Calculated properties

compound	symmetry	method	mean atomic volume [Å³/atom]
magnesium cadmium telluride (MgCd6Te7)	R3m	PET-MAD-S 1.6+D3(BJ) (machine-learned potential)	34.3